Simulation summary

an α-In2Se3-type monolayer of Al2SSe2 (S-Al-Se-Al-Se from the bottom), the polar form is the one with its fourfold metal below, in the reversed form with its fourfold metal above, on the polar form's lattice | r2SCAN meta-GGA (remark: not checked against measurements) | total energy referenced to the polar state 55.70 meV per 5-atom cell | electrostatic potential difference (top vacuum minus bottom vacuum) 2.096 V
monolayer α-In₂Se₃-type AlGaSe₃ whose planes run Se, Al, Se, Ga, Se from the bottom, also polar but AbBaC-stacked, relaxed at its own lattice parameter, the polar form meaning the one with its fourfold metal underneath | r2SCAN+rVV10 (remark: not checked against measurements) | total energy referenced to the polar state -5.15 meV per 5-atom cell
an α-In2Se3-type monolayer of GaInSeTe2 (Te-Ga-Se-In-Te from the bottom), the polar form is the one with its fourfold metal below, in a form with sixfold metals and the middle anion centred (AbCaB), on its own relaxed lattice | DFT-LDA (remark: not checked against measurements; the gap closes away from the polar form, so it's sensitive to the k-mesh) | total energy referenced to the polar state 425.15 meV per 5-atom cell
α-In₂Se₃-type Al₂S₂Se QL, atomic order S-Al-S-Al-Se (bottom first), also polar but AbBaC-stacked, relaxed at its own lattice parameter, the polar form meaning the one with its fourfold metal underneath | DFT (PBEsol) (remark: not checked against measurements) | total energy referenced to the polar state 5.57 meV per 5-atom cell
monolayer Al₂Se₃ in the α-In₂Se₃ structure, in a form with sixfold metals and the middle anion centred (AbCaB), on its own relaxed lattice | r2SCAN+rVV10 (remark: not checked against measurements) | total energy referenced to the polar state 225.10 meV per 5-atom cell
α-In₂Se₃-type monolayer of Ga₂SeTe₂ (Se-Ga-Te-Ga-Te from the bottom), a polar form but with AbBaC stacking, lattice not re-relaxed but taken from the polar form, the one with its fourfold metal below | DFT (PBEsol) (remark: not checked against measurements; rough, as the gap is nearly or fully closed; the gap closes away from the polar form, so it's sensitive to the k-mesh) | total energy referenced to the polar state 3.96 meV per 5-atom cell
an α-In2Se3-type monolayer of GaInSe3 (Se-Ga-Se-In-Se from the bottom), the polar form is the one with its fourfold metal below, in a form with sixfold metals and the middle anion centred (AbCaB), on its own relaxed lattice | r2SCAN meta-GGA (remark: not checked against measurements) | total energy referenced to the polar state 529.13 meV per 5-atom cell
α-In₂Se₃-type AlGaSeTe₂ monolayer, atomic planes Te/Al/Se/Ga/Te from bottom to top, E(AbCaB) − E(polar, fourfold metal below), AbCaB with sixfold metals and centred middle anion in the polar cell | HSE06 on r2SCAN+rVV10 geometries (remark: not checked against measurements; the polar form is unstable) | total energy referenced to the polar state 584.30 meV per 5-atom cell
α-In₂Se₃-type Al₂Se₂Te QL, atomic order Se-Al-Se-Al-Te (bottom first), AbCaB (6-fold/6-fold, centred middle anion) vs. polar phase with 4-fold metal at bottom, variable cell | DFT (PBEsol) (remark: not checked against measurements; the gap closes away from the polar form, so it's sensitive to the k-mesh) | total energy referenced to the polar state 148.79 meV per 5-atom cell
α-In₂Se₃-type In₂Se₂Te QL, atomic order Se-In-Se-In-Te (bottom first), a polar form but with AbBaC stacking, lattice not re-relaxed but taken from the polar form, the one with its fourfold metal below | r2SCAN meta-GGA (remark: not checked against measurements) | total energy referenced to the polar state 7.21 meV per 5-atom cell
α-In₂Se₃-type AlGaSSe₂ monolayer, atomic planes Se/Al/S/Ga/Se from bottom to top, the polar form is the one with its fourfold metal below, in a form with one fourfold metal, as in the polar form, but sheared, on its own relaxed lattice | r2SCAN meta-GGA (remark: not checked against measurements; the polar form is unstable) | total energy referenced to the polar state -9.75 meV per 5-atom cell
monolayer In₂Te₃ in the α-In₂Se₃ structure, in a form that is polar, but stacked as AbBaC, on its own relaxed lattice | DFT (PBEsol) (remark: not checked against measurements; the gap closes away from the polar form, so it's sensitive to the k-mesh) | total energy referenced to the polar state 14.14 meV per 5-atom cell
monolayer α-In₂Se₃-type GaInTe₃ whose planes run Te, Ga, Te, In, Te from the bottom, a polar form but with AbBaC stacking, lattice not re-relaxed but taken from the polar form, the one with its fourfold metal below | r2SCAN meta-GGA (remark: not checked against measurements; the gap closes away from the polar form, so it's sensitive to the k-mesh) | total energy referenced to the polar state 9.43 meV per 5-atom cell
an α-In2Se3-type monolayer of AlGaS2Se (S-Al-Se-Ga-S from the bottom), the polar form is the one with its fourfold metal below, in a form with sixfold metals and the middle anion off-centre, on its own relaxed lattice | r2SCAN meta-GGA (remark: not checked against measurements) | total energy referenced to the polar state -66.96 meV per 5-atom cell